Calculated properties

Formula & Space group & Method & Surface energy [J/m²] \\
\hline
SrCaSeS (21$\bar{3}$4) & R3m, rhombohedral & r²SCAN+rVV10 & 0.83 \\